DFT results

Formula; Case; Theory; Remark; In 3d binding energy relative to the average for indium in the defect-free film [eV]
non-crystalline In–Ga–Zn oxide with [In]:[Ga]:[Zn] = 3:1:2; "In atom (with a share of the trapped electrons; neighbours O at 2.27, 2.33 and 2.35 Å; nearest metal Zn at 3.32 Å; 1.66 Å from the defect) at an O vacancy (charge 0; the missing O was bonded to 2 In and 1 Ga; nearest metals In at 1.7 Å, In at 2.3 Å, Ga at 2.4 Å, Ga at 3.1 Å and Zn at 3.5 Å)"; LAK ΔSCF on r2SCAN geometries; "not checked against measurements; a learned potential made the glass; it may ionize in a larger cell"; -0.45
amorphous InGaZnO4; "In atom (neighbours O at 2.03, 2.16, 2.22 and 2.32 Å; H at 1.89 and 2.45 Å; nearest metal In at 3.13 Å; 1.89 Å from the defect) at an O vacancy holding two H (charge 0; as two H on metals; the missing O was bonded to 2 In and 1 Zn; nearest metals In at 2.0 Å, In at 2.4 Å, Zn at 3.2 Å, Ga at 3.3 Å and Ga at 3.6 Å)"; r2SCAN ΔSCF; "not checked against measurements; a learned potential made the glass"; 0.06
non-crystalline In–Ga–Zn oxide with [In]:[Ga]:[Zn] = 5:1:3; "In atom (neighbours O at 2.02, 2.07, 2.08, 2.15 and 2.25 Å; nearest metal In at 3.12 Å), non-defective cell, melt-quench realization 2"; HSE06 ΔSCF on r2SCAN geometries; "not checked against measurements; a learned potential made the glass"; -0.22
non-crystalline In–Ga–Zn oxide with [In]:[Ga]:[Zn] = 4:2:3; "In atom (with a share of the trapped electrons; neighbours O at 2.16, 2.22 and 2.26 Å; H at 2.28 Å; nearest metal In at 2.80 Å; 1.71 Å from the defect) at an O vacancy holding one H (charge -1; as H on metal; the missing O was bonded to 2 In and 1 Zn; nearest metals In at 1.7 Å, In at 2.1 Å, Zn at 2.1 Å, In at 3.4 Å and In at 3.5 Å)"; r2SCAN ΔSCF; "not checked against measurements; a learned potential made the glass; metals trap two of the electrons, and in HSE06 such forms are almost never as stable as charge +1; without the cell's charged background, about 0.2 eV higher per unit of positive charge"; 0.17